When Pd2Be in I4/mmm (r2SCAN structure) is calculated with r2SCAN with spin–orbit coupling, the product ρλ of resistivity and mean free path (constant mean free path, along a) is 8.73 ×10⁻¹⁶ Ω m², the product ρλ of resistivity and mean free path (constant mean free path, along c) is 10.1 ×10⁻¹⁶ Ω m² and the product ρλ of resistivity and mean free path (constant mean free path, from the conductivity's mean over directions) is 9.14 ×10⁻¹⁶ Ω m².
When IrLuSn in P6̄2m, #189 (after r2SCAN structural relaxation) is calculated with HSE06, the product ρλ of resistivity and mean free path (constant mean free path, along a) is 26.2 ×10⁻¹⁶ Ω m², the product ρλ of resistivity and mean free path (constant mean free path, along c) is 11.2 ×10⁻¹⁶ Ω m² and the product ρλ of resistivity and mean free path (constant mean free path, from the conductivity's mean over directions) is 18.1 ×10⁻¹⁶ Ω m².
We ran r2SCAN with spin–orbit coupling on LaNiP in P63/mmc (r2SCAN structure) and found that its product ρλ of resistivity and mean free path (constant mean free path, along a) is 20.2 ×10⁻¹⁶ Ω m², its product ρλ of resistivity and mean free path (constant mean free path, along c) is 90.7 ×10⁻¹⁶ Ω m² and its product ρλ of resistivity and mean free path (constant mean free path, from the conductivity's mean over directions) is 27.2 ×10⁻¹⁶ Ω m².
When AlB2-type NbB2 in P6/mmm (r2SCAN structure) is calculated with PBEsol, the product ρλ of resistivity and mean free path (constant mean free path, along a) is 6.08 ×10⁻¹⁶ Ω m², the product ρλ of resistivity and mean free path (constant mean free path, along c) is 5.93 ×10⁻¹⁶ Ω m² and the product ρλ of resistivity and mean free path (constant mean free path, from the conductivity's mean over directions) is 6.03 ×10⁻¹⁶ Ω m².
When NaTl-type GaLi (after r2SCAN structural relaxation) is calculated with r²SCAN, the product ρλ of resistivity and mean free path (constant mean free path) is 78.9 ×10⁻¹⁶ Ω m².
When B2 AlPd is calculated with TASK (remark: not checked against measurements), the product ρλ of resistivity and mean free path (constant mean free path) is 8.19 ×10⁻¹⁶ Ω m².
We ran r²SCAN on Lu2ReC2 in Pnma (r2SCAN structure, axes b < a < c) and found that its product ρλ of resistivity and mean free path (constant mean free path, along a) is 23.2 ×10⁻¹⁶ Ω m², its product ρλ of resistivity and mean free path (constant mean free path, along b) is 21.0 ×10⁻¹⁶ Ω m², its product ρλ of resistivity and mean free path (constant mean free path, along c) is 33.0 ×10⁻¹⁶ Ω m² and its product ρλ of resistivity and mean free path (constant mean free path, from the conductivity's mean over directions) is 24.8 ×10⁻¹⁶ Ω m².
When GeSbTi in P4/nmm, #129 (after r2SCAN structural relaxation) is calculated with r²SCAN, the product ρλ of resistivity and mean free path (constant mean free path, along a) is 12.7 ×10⁻¹⁶ Ω m², the product ρλ of resistivity and mean free path (constant mean free path, along c) is 48.4 ×10⁻¹⁶ Ω m² and the product ρλ of resistivity and mean free path (constant mean free path, from the conductivity's mean over directions) is 16.8 ×10⁻¹⁶ Ω m².
When CaNi2Si in P63/mmc is calculated with RPBE (remark: not checked against measurements), the product ρλ of resistivity and mean free path (constant mean free path, along a) is 7.49 ×10⁻¹⁶ Ω m², the product ρλ of resistivity and mean free path (constant mean free path, along c) is 35.2 ×10⁻¹⁶ Ω m² and the product ρλ of resistivity and mean free path (constant mean free path, averaged over directions) is 10.2 ×10⁻¹⁶ Ω m².
When Cu₂LiSi in Fm3̄m, #225 is calculated with HSE06 (remark: not checked against measurements), the product ρλ of resistivity and mean free path (constant mean free path) is 9.11 ×10⁻¹⁶ Ω m².
We ran PBEsol on Ni2CuSb in Fm-3m (r2SCAN structure) (remark: the lattice has imaginary phonons at 295 K in one or more functionals) and found that its product ρλ of resistivity and mean free path (constant mean free path) is 7.64 ×10⁻¹⁶ Ω m².
We ran LAK on Be4B in P4/nmm (r2SCAN structure) and found that its product ρλ of resistivity and mean free path (constant mean free path, along a) is 11.5 ×10⁻¹⁶ Ω m², its product ρλ of resistivity and mean free path (constant mean free path, along c) is 26.2 ×10⁻¹⁶ Ω m² and its product ρλ of resistivity and mean free path (constant mean free path, from the conductivity's mean over directions) is 14.1 ×10⁻¹⁶ Ω m².
We ran r²SCAN on ScCoB4 in Pbam (r2SCAN structure, axes c < a < b) and found that its product ρλ of resistivity and mean free path (constant mean free path, along a) is 18.4 ×10⁻¹⁶ Ω m², its product ρλ of resistivity and mean free path (constant mean free path, along b) is 18.4 ×10⁻¹⁶ Ω m², its product ρλ of resistivity and mean free path (constant mean free path, along c) is 21.3 ×10⁻¹⁶ Ω m² and its product ρλ of resistivity and mean free path (constant mean free path, from the conductivity's mean over directions) is 19.3 ×10⁻¹⁶ Ω m².
We ran LAK on GeNi₂Sr in P6₃/mmc, #194 (after r2SCAN structural relaxation) and found that its product ρλ of resistivity and mean free path (constant mean free path, along a) is 7.54 ×10⁻¹⁶ Ω m², its product ρλ of resistivity and mean free path (constant mean free path, along c) is 97.3 ×10⁻¹⁶ Ω m² and its product ρλ of resistivity and mean free path (constant mean free path, from the conductivity's mean over directions) is 10.9 ×10⁻¹⁶ Ω m².
We ran r²SCAN on Ni₄P₂Y in P4₂/mnm, #136 (after r2SCAN structural relaxation) and found that its product ρλ of resistivity and mean free path (constant mean free path, along a) is 18.9 ×10⁻¹⁶ Ω m², its product ρλ of resistivity and mean free path (constant mean free path, along c) is 12.9 ×10⁻¹⁶ Ω m² and its product ρλ of resistivity and mean free path (constant mean free path, from the conductivity's mean over directions) is 16.4 ×10⁻¹⁶ Ω m².
We ran PBEsol on OTi₃ in P312, #149 (after r2SCAN structural relaxation) and found that its product ρλ of resistivity and mean free path (constant mean free path, along a) is 47.3 ×10⁻¹⁶ Ω m², its product ρλ of resistivity and mean free path (constant mean free path, along c) is 23.8 ×10⁻¹⁶ Ω m² and its product ρλ of resistivity and mean free path (constant mean free path, from the conductivity's mean over directions) is 35.6 ×10⁻¹⁶ Ω m².